DFT results

1. Σ5 (110)/(7-10)[001] asymmetric tilt grain boundary in bcc Ta: LAK + Landauer transport (remark: the same calculation in r2SCAN missed its lab check; may depend on the cell's size) resistance-area product 0.913 fΩ m², average electron reflection coefficient, incident from the (110) grain 59.5 %, average electron reflection coefficient, incident from the (71̄0) grain 61.0 %, specific Landauer conductance (per unit area) 0.6598 ×10¹⁵ S/m²
2. Σ17 (410)[001] symmetric tilt grain boundary in L12 Al3Sc: LAK + Landauer transport (remark: the same calculation in r2SCAN missed its lab check on pure metals' clean boundaries) resistance-area product 1.89 fΩ m², average electron reflection coefficient 52.2 %, specific Landauer conductance (per unit area) 0.2764 ×10¹⁵ S/m²
3. Σ85 (760)[001] symmetric tilt grain boundary in fcc Cu: LAK + Landauer transport (remark: the same calculation in r2SCAN missed its lab check; a lower structure may exist; may depend on the cell's size) resistance-area product 0.0469 fΩ m², average electron reflection coefficient 5.20 %, specific Landauer conductance (per unit area) 1.109 ×10¹⁵ S/m²
4. Σ51 (551)[1-10] symmetric tilt grain boundary in rock-salt TiN: r2SCAN + Landauer transport (remark: this method missed its lab check on pure metals' clean boundaries; may not be converged) resistance-area product 0.507 fΩ m², average electron reflection coefficient 39.2 %, specific Landauer conductance (per unit area) 0.7721 ×10¹⁵ S/m²
5. Mo/Ta₂ON/Mo trilayer of bcc Mo(110) and approximately 10 Å of Ta₂ON quenched from the melt, the lowest in energy of 3 small samples, listed from the bottom up, close-packed rows parallel: r2SCAN + Landauer transport (remark: this method missed its lab check on sharp joins of pure metals; a learned potential made the glass; the film is partly ordered) resistance-area product 7.53 fΩ m², average electron reflection coefficient 89.7 %, specific Landauer conductance (per unit area) 0.1192 ×10¹⁵ S/m²
6. bcc W(110)/B/bcc W(110) junction with 3.5 B atoms per nm², listed from the bottom up, close-packed rows parallel: r2SCAN + Landauer transport (remark: this method missed its lab check on sharp joins of pure metals; an idealized interface) resistance-area product 0.476 fΩ m², average electron reflection coefficient 27.6 %, specific Landauer conductance (per unit area) 0.5794 ×10¹⁵ S/m²
7. the bcc W(110) / CsCl-type RuAl(110) junction, listed from the bottom up, matched at 11:6 surface cells, strained by up to 0.9%, each crystal's close-packed rows turned from the last one's by 9°: PBEsol with spin–orbit coupling + Landauer transport (remark: the same calculation in r2SCAN missed its lab check on sharp joins of pure metals; an idealized interface) resistance-area product 1.59 fΩ m², mean electron reflectivity seen from the lower W 50.2 %, mean electron reflection probability for incidence from the upper RuAl 71.2 %, specific Landauer conductance (per unit area) 0.3804 ×10¹⁵ S/m²
8. bcc W(110) / 3 atomic planes of N-terminated rock-salt TiN(111) / fcc Cu(111) junction, listed from the bottom up, matched at 10:9:12 surface cells, strained by up to 2.2%, each crystal's close-packed rows turned from the last one's by 0° then 29°: r2SCAN + Landauer transport (remark: this method missed its lab check on sharp joins of pure metals; an idealized interface) resistance-area product 7.46 fΩ m², mean electron reflectivity seen from the lower W 86.0 %, mean probability of electron backscattering into the upper Cu for incidence from that side 89.5 %, specific Landauer conductance (per unit area) 0.1176 ×10¹⁵ S/m²
9. the Σ25 (430)[001] symmetric tilt grain boundary in CsCl-type IrAl: LAK + Landauer transport (remark: the same calculation in r2SCAN missed its lab check on pure metals' clean boundaries; a lower structure may exist; may not be converged) resistance-area product 6.45 fΩ m², average electron reflection coefficient 64.6 %, specific Landauer conductance (per unit area) 0.1000 ×10¹⁵ S/m²
10. asymmetric 44.4° grain boundary (1 -11 5)/(-1 -1 1) (Σ21) in fcc Rh: r2SCAN + Landauer transport (remark: this method missed its lab check) resistance-area product 0.437 fΩ m², average electron reflection coefficient, incident from the (1 1̄1 5) grain 51.6 %, average electron reflection coefficient, incident from the (1̄ 1̄ 1) grain 48.4 %, specific Landauer conductance (per unit area) 1.144 ×10¹⁵ S/m²
11. bcc W(110) / Mo-terminated A15 Mo3Si(001) junction, listed from the bottom up, matched at 20:6 surface cells, strained by up to 1.7%, each crystal's close-packed rows turned from the last one's by 10°: PBEsol with spin–orbit coupling + Landauer transport (remark: the same calculation in r2SCAN missed its lab check on sharp joins of pure metals; an idealized interface; may not be converged; a lower structure may exist) resistance-area product 1.81 fΩ m², mean electron reflectivity seen from the lower W 57.3 %, mean electron reflection probability for incidence from the upper Mo₃Si 59.0 %, specific Landauer conductance (per unit area) 0.3218 ×10¹⁵ S/m²
12. the fcc Rh(001) / 4 atomic planes of rock-salt TiN(001) / fcc Rh(001) junction, listed from the bottom up, matched at 5:4:5 surface cells, strained by up to 0.3%, each crystal's close-packed rows turned from the last one's by 27° then 27°: PBEsol + Landauer transport (remark: the same calculation in r2SCAN missed its lab check on sharp joins of pure metals; an idealized interface) resistance-area product 2.36 fΩ m², average electron reflection coefficient 84.8 %, specific Landauer conductance (per unit area) 0.3592 ×10¹⁵ S/m²